Simulation summary

| compound | symmetry | case | theory | result |
|---|---|---|---|---|
| IrNi3Cu2 | P-3m1 | - | HSE06 | calculated energy band gap 0.00 eV |
| rhombohedral nickel subsulfide(0001) surface | - | 9.3 Å film | WC | density of electronic states g(E) within roughly 0.2 eV on either side of the Fermi level 0.895 states/eV per atom |